Simulation summary

Formula & Symmetry & Case & Method & Theoretical band gap [eV] \\
\hline
Mg3VRh4 & R-3m & (10-10)-oriented surface, film 6.2 angstroms in thickness & HISS & 0.00 \\